compound & symmetry & system & method & lattice thermal conductivity along the a axis [W/(m·K)] & lattice thermal conductivity κl in the b direction [W/(m·K)] & lattice part of the thermal conductivity along c [W/(m·K)] \\
\hline
Al4 O12 Sb2 Sr1 & I4/m, tetragonal & for T = 600 K & DFT (r2SCAN) & 2.8 & 2.8 & 3.7 \\